{"compound": "LiPd2Sb", "space_group": "Fm-3m", "method": "DFT-PBEsol", "V/N [Å3/atom]": 15.5}